{"formula": "cubic K8SeO3", "sg": "Pm-3m, #221", "xc": "DFT (PBE)", "bulk elastic modulus [GPa]": 22}
{"formula": "SiIrGe", "sg": "P63/mmc", "xc": "SCAN", "computed VBM–CBM gap [eV]": 0.00}